Within r²SCAN, Vac_Cd⁰ (next to 4 S) in orthorhombic Cd₄S₃Se in #25 (supercell of 32 atoms) (remark: doubtful: the moment doesn't fit the electron count, so bands are partly filled on this k-mesh) is found to have a net magnetic moment of the simulation cell (spin only) of 0.889 Bohr magnetons and a maximum local spin moment of 0.144 Bohr magnetons.
Within GGA-PBE, tetragonal yttrium scandium nitride (YScN₂) in #123 is found to have a bulk modulus K of 174 GPa.
Within PET-MAD-S 1.6 (machine-learned potential), ZrCuSiAs in P4/nmm is found to have a volume of 16 Å^3/atom.
Within HSE, vanadium replacing zirconium (4-fold site) in tetragonal Zr₃GeO₈ in #121 (16.7% V doping) is found to have a computed gap between the highest occupied and lowest unoccupied levels of 2.977 eV, a net magnetic moment of the simulation cell (spin only) of 1 Bohr magnetons and a maximum local spin moment of 0.976 Bohr magnetons.
C40 HfSn₂(0001) surface (12.8-Å-thick slab) was studied in GGA-PBEsol, where its E_vac − E_F equals 4.1 eV.
trigonal cesium tin lead iodide (Cs₃Sn₂PbI₉) in #164 was studied in BLYP+D3, where its E_form equals -1.7 eV/atom.
Within GGA-PBEsol, a (100)-oriented surface of monoclinic indium aluminum oxide (InAlO₃) in #12 (18.9-Å-thick slab) is found to have an ionisation energy of 6.7 eV.
Within r2SCAN+D4, Vac_O⁰ (next to 2 Ga, 1 In and 1 Zn) in orthorhombic indium gallium zinc oxide (InGaZnO₄) in #74 (28-atom cell, chemical potentials of the pure elements) is found to have an E_f of 4.8 eV.
Within GGA-PBE, the (110) surface of MnZn in Pm-3m (4.2 Å film) (remark: not the ground state) is found to have a surface energy per unit area of 1.5 J/m^2.
Within DFT-LDA, trigonal Si₂CGe(112̄0) surface in #156 (6.9-Å-thick slab) (remark: doubtful: it includes the strain energy of another functional's geometry) is found to have a surface energy per unit area of 0.7 J/m^2.
Within SevenNet-l3i5 (machine-learned potential), Vac_O⁰ in ceria (CeO₂) (Ce-rich limit, 24-atom supercell) is found to have an E_f of -2.0 eV.
An atomically thin sheet of monoclinic Fe₂P₂S₃Se₃ in #8 (2L) was studied in DFT-LDA (remark: doubtful), where its E_vac − E_F equals 5.2 eV.